DFT results

## Hf₂Zr₂CN (Cmmm, orthorhombic)
DFT-PBEsol results
E_form: -1.02 eV atom⁻¹